Computed values

With DFT (r2SCAN), we obtain for monoclinic Zr2Nb2Fe4As3P in Pm, No. 6 a density of states within about 0.4 eV of the Fermi level of 0.646 states/eV per atom and an energy of mixing from ZrNbFe2P2 and ZrNbFe2As2 in the Pmn21 structure of 4.332 meV/atom.

With AM05, we obtain for TaNb3As4Se4 in C2 a density of states within about 0.4 eV of the Fermi level of 0.630 states/eV per atom.

With MS2, we obtain for Sn2Ge5Si in Pm a density of states within about 0.4 eV of the Fermi level of 0.050 states/eV per atom.

Calculations on the point defect Ga_Sb⁰ in hexagonal Ti7Nb3Ga3Sb3 in P-62m, No. 189 (supercell size: 32 atoms) with hybrid DFT (HSE06) yield a density of states within about 0.4 eV of the Fermi level of 0.565 states/eV per atom.

Calculations on the point defect F_P in hexagonal molybdenum phosphide (MoP) in P-6m2, No. 187 (dopant: F, 5.56%) with TM yield a density of states within about 0.4 eV of the Fermi level of 0.479 states/eV per atom.

With DFT (r2SCAN), we obtain for Cd substituting for In (site 1 of 5) in Au4In5Sn3 in R3m (20% Cd) a density of states within about 0.4 eV of the Fermi level of 0.317 states/eV per atom.

Calculations on the point defect Ir_Nb in C15 NbCo2 (1 out of 8) with DFT-PBEsol yield a density of states within about 0.4 eV of the Fermi level of 1.468 states/eV per atom and a spin polarisation near the Fermi level of -8.71 %.

Calculations on the point defect Si_Ga (site 1 of 3) in tetragonal Sr2PtPd3Ga4 in P-4m2, No. 115 (1 out of 16) with hybrid DFT (HSE06) yield a density of states within about 0.4 eV of the Fermi level of 0.402 states/eV per atom.

Calculations on the point defect Ca_Au⁰ in orthorhombic Ca2PtAu in Amm2, No. 38 (supercell size: 24 atoms) with DFT (r2SCAN) yield a density of states within about 0.4 eV of the Fermi level of 0.425 states/eV per atom.

With vdW-DF-cx, we obtain for the point defect V_Mg⁰ in orthorhombic MgPtAl in Pnma, No. 62 (supercell size: 24 atoms) a density of states within about 0.4 eV of the Fermi level of 0.362 states/eV per atom.

Calculations on the point defect V_Ta⁰ (site 2 of 2) in orthorhombic ZrTa2MoS8 in Pmm2, No. 25 (supercell size: 24 atoms) with r²SCAN+rVV10 (remark: doubtful: the cell, or its vacuum, may be too small for this result) yield a density of states within about 0.4 eV of the Fermi level of 0.301 states/eV per atom, a spin polarisation near the Fermi level of 24.93 %, a net spin moment of the cell of 2.996 μB and a largest spin moment on one atom of 0.502 μB.

Calculations on the point defect Bi_Sc (12-fold site) in monoclinic Sc3AsTe in P2_1/m, No. 11 (1 out of 18) with HSE03 yield a density of states within about 0.4 eV of the Fermi level of 0.572 states/eV per atom.